First-principles data

clean Ru(0001), reaction HfCp(NMe2)3 → C11H22HfN3* + H* (by C-H scission; HfCp(NMe2)3 = (cyclopentadienyl)tris(dimethylamido)hafnium) at a full inhibitor layer of hexafluoroacetylacetone (enol) (bound by Hhfac → C5HO2F6* + ½ H2; 2.5 per nm²), less one molecule per cell,, 1.57 nm² surface unit cell by r2SCAN+rVV10 => Bader charge on the reacting Ru atom in the transition state 0.06 e, Bader charge on the reacting C atom in the transition state 0.47 e, Bader charge on the reacting H atom in the transition state -0.14 e